Computed values

m-hafnium oxide, Al_Hf-Cuᵢ, charge -1, spin 1/2, about C1 symmetry, nucleus: O with 1 Al at 1.89 Å, 1 Cu at 1.95 Å and 2 Hf at 2.12 to 2.16 Å, 1.95 Å from the atom with the most spin by DD-PBE0 on HSE06 geometries (remark: this charge is never the stable one) => a_iso(¹⁷O) -23.1 MHz, anisotropic part b of the ¹⁷O hyperfine interaction (A∥ = a_iso + 2b) -10.5 MHz, net spin within the atom's Voronoi cell 0.064 electrons
coherent periodic TiO₂/SnO₂ multilayer in the anatase structure with (001)-oriented layers, alternating layers 2 and 1 cation planes thick, mechanically free by HSE06 on r2SCAN+rVV10 geometries (remark: not checked against measurements) => energy relative to 0.667 anatase TiO2 + 0.333 rutile SnO2 151.0 meV per formula unit
amorphous In-Ga-O with In:Ga = 1:2, Ga atom (bonded to 5 O at 1.84 to 2.00 Å), quenched structure 5, no defects by LAK on r2SCAN geometries (remark: such values missed their lab check; a learned potential made the glass) => C_Q(⁷¹Ga) -15.7 MHz
hexagonal ruthenium (Ru) (space group P6₃/mmc), interstitial-interstitial H–N complex, supercell: 96 sites, separation: 2.42 Å, shared host neighbors: 3, Ru neighbors: 6 for H, 6 for N by r2SCAN => V_rel(pair) − ΣV_rel(isolated defects) 0.0 Å3, maximum host-atom displacement 0.14 angstrom, net Bader charge of hydrogen -0.21 e, shortest H-Ru interatomic distance 1.84 angstrom, net Bader charge of nitrogen -1.08 e, shortest N-Ru interatomic distance 1.99 angstrom
clean Cu(100) surface, one impact of a neutral 25 eV Ar atom, θ = 0°, trajectory passing 0.95 Å from one outermost Cu and 1.75 Å from a second outermost Cu, substrate at 0 K, snapshot at the projectile's peak force by r2SCAN (remark: not checked against measurements; one trajectory, not a mean) => potential energy with respect to the substrate at rest and the projectile at infinite separation 11.96 eV
amorphous In-Zn-O with In:Zn = 1:2, In atom (bonded to 6 O; 3.44 Å from the defect) at an O vacancy (charge +2; the missing O was bonded to 2 In and 2 Zn; nearest metals Zn at 1.7 Å, In at 2.2 Å, In at 2.3 Å, Zn at 2.9 Å and Zn at 3.2 Å) by HSE06 on r2SCAN geometries (remark: such values missed their lab check, which had only other elements; a learned potential made the glass) => ¹¹⁵In NQCC (C_Q) -161 MHz
reaction Mo(PhEt)2* → Mo(PhEt)* + PhEt* on Mo(111), PhEt: ethylbenzene by harmonic transition-state theory on RPBE//rev-vdW-DF2 => log₁₀(k_−1/s⁻¹), reverse step, per site with θ = 1 for each reacting adsorbate, T = 300 °C -16.1, log10 of the reactive sticking coefficient at 300 °C -7.7
boron phosphide layer on WSSe (Se bottom, W middle, S top) in AbA Ba stacking, stacking sequence read from the bottom up, capital letters denote anions, lattice-matched by strain by rev-vdW-DF2 with spin-orbit coupling (remark: not checked against measurements) => Ev(K) vs. top-surface vacuum level -5.349 eV, share of the VBM partial charge density in layer 1 from the bottom 2 %, share of the VBM partial charge density in layer 2 from the bottom 98 %, EC(K) − E_vac,top -4.382 eV, contribution of layer 1 from the bottom to the conduction band minimum 8 %, contribution of layer 2 from the bottom to the conduction band minimum 92 %